Formula; Symmetry; Method; Result
InSiTe3; No. 12; r2SCAN+rVV10; "mean phonon frequency (In) 94 cm-1; mean phonon frequency (Si) 332 cm-1; mean phonon frequency (Te) 99 cm-1"
Ho2O2(CN2); No. 164; r2SCAN meta-GGA; "mean phonon frequency (Ho) 146 cm-1; mean phonon frequency (C) 858 cm-1; mean phonon frequency (O) 459 cm-1; mean phonon frequency (N) 560 cm-1"
ordered Sr0.25Ca0.75S; No. 65; r2SCAN meta-GGA; "mean phonon frequency (Sr) 132 cm-1; mean phonon frequency (Ca) 179 cm-1; mean phonon frequency (S) 211 cm-1"
Ag2BeSiS4; No. 82; r2SCAN meta-GGA; "mean phonon frequency (Ag) 71 cm-1; mean phonon frequency (Be) 459 cm-1; mean phonon frequency (Si) 384 cm-1; mean phonon frequency (S) 270 cm-1"
Mn2FeSbO6; No. 14; r2SCAN+U; "mean phonon frequency (Mn) 181 cm-1; mean phonon frequency (Fe) 240 cm-1; mean phonon frequency (Sb) 240 cm-1; mean phonon frequency (O) 425 cm-1"
Rh2O3(II)-type alumina; -; r2SCAN meta-GGA; "mean phonon frequency (Al) 422 cm-1; mean phonon frequency (O) 541 cm-1"
AgSe2; Pnnm; r2SCAN meta-GGA; "mean phonon frequency (Ag) 88 cm-1; mean phonon frequency (Se) 130 cm-1"
γ-Na2UF6; -; r2SCAN+U; "mean phonon frequency (Na) 167 cm-1; mean phonon frequency (U) 133 cm-1; mean phonon frequency (F) 267 cm-1"
BiMnO(PO4); No. 2; r2SCAN+U; "mean phonon frequency (Bi) 109 cm-1; mean phonon frequency (Mn) 186 cm-1; mean phonon frequency (P) 629 cm-1; mean phonon frequency (O) 471 cm-1"
Mn4Al13Si4; No. 216; r2SCAN meta-GGA; "mean phonon frequency (Mn) 247 cm-1; mean phonon frequency (Al) 245 cm-1; mean phonon frequency (Si) 319 cm-1"
Ba3YScS6; No. 167; r2SCAN+rVV10; "mean phonon frequency (Ba) 89 cm-1; mean phonon frequency (Y) 152 cm-1; mean phonon frequency (Sc) 224 cm-1; mean phonon frequency (S) 213 cm-1"
BaLaCrO4; No. 107; r2SCAN+U; "mean phonon frequency (Ba) 127 cm-1; mean phonon frequency (La) 127 cm-1; mean phonon frequency (Cr) 314 cm-1; mean phonon frequency (O) 369 cm-1"
MgPtF6; R-3; r2SCAN meta-GGA; "mean phonon frequency (Mg) 329 cm-1; mean phonon frequency (Pt) 200 cm-1; mean phonon frequency (F) 342 cm-1"
CaGeS2; Pmc21; r2SCAN meta-GGA; "mean phonon frequency (Ca) 163 cm-1; mean phonon frequency (Ge) 142 cm-1; mean phonon frequency (S) 216 cm-1"
hexagonal GeSb2Te4; R-3m; r2SCAN+rVV10; "mean phonon frequency (Ge) 91 cm-1; mean phonon frequency (Sb) 89 cm-1; mean phonon frequency (Te) 91 cm-1"
plutonium hexaboride; No. 221; r2SCAN meta-GGA; "mean phonon frequency (Pu) 72 cm-1; mean phonon frequency (B) 700 cm-1"